Within r²SCAN+rVV10, Sc(OH)Br2·5H2O (P-1) is found to have a mean Sc Bader volume of 8.4 Å^3, a mean O Bader volume of 17.5 Å^3, a mean H Bader volume of 2.2 Å^3 and a mean Br Bader volume of 39.8 Å^3.
Within r²SCAN, Ag5BiSe6 (C2/m) is found to have a reflectance dip wavelength of 560 nm and a reflectance at the dip of 30 %.
Within r²SCAN, Y3Pd3In2Sn (Amm2) is found to have a volume-normalized absorption cross section of a small nanosphere in water (400–700 nm) of 15 μm²/μm³ and a volume-normalized absorption cross section of a small nanosphere in water (700–1350 nm) of 5.1 μm²/μm³.
LiNi3Si (Cmcm) was studied in r²SCAN, where its calculated energy gap equals 0.00 eV.
Within r²SCAN, MnCuAu2 (Fm-3m) is found to have a minimum Cu–Au interatomic distance of 2.72 Å and a minimum Mn–Au interatomic distance of 2.72 Å.
Within r²SCAN, RbCa2NpO6 (R3) is found to have an average Rb Bader charge of 0.85 e, an average Ca Bader charge of 1.61 e, an average Np Bader charge of 2.87 e and an average O Bader charge of -1.16 e.
Tb(SeO3)Cl (Pnma) was studied in r²SCAN, where its electron occupation of the 2p subshell per oxygen atom equals 4.9 and its band center ε_2p − E_VBM of occupied O states equals -2.37 eV.
Au4Bi (Imma) was studied in r²SCAN, where its density of states at the Fermi level with spin-orbit coupling equals 0.30 per eV per atom.
RuCu4Zn5 (Pmmm) was studied in r²SCAN, where its Ru 4d contribution to N(E_F) in states per eV per Ru atom equals 0.61, its Cu 3d contribution to N(E_F) in states per eV per Cu atom equals 0.057 and its Zn 3d contribution to N(E_F) in states per eV per Zn atom equals 0.009.
Within r²SCAN, RbPbGaF6 (P312) is found to have an electron occupation of the 4s subshell per gallium atom of 0.4, a band center ε_4s − E_VBM of occupied Ga states of -5.56 eV, an electron occupation of the 4p subshell per gallium atom of 0.6, a band center ε_4p − E_VBM of occupied Ga states of -3.85 eV, an electron occupation of the 2p subshell per fluorine atom of 5.6 and a band center ε_2p − E_VBM of occupied F states of -2.43 eV.
CsBaPS4 (Pnma) was studied in r²SCAN+rVV10, where its elastic constant C44 equals 15.3 GPa, its elastic constant C55 equals 15.2 GPa and its elastic constant C66 equals 9.3 GPa.
Zr2AuGa3 (Fmmm) was studied in r²SCAN, where its average Zr Bader charge equals 1.40 e, its average Au Bader charge equals -1.43 e and its average Ga Bader charge equals -0.46 e.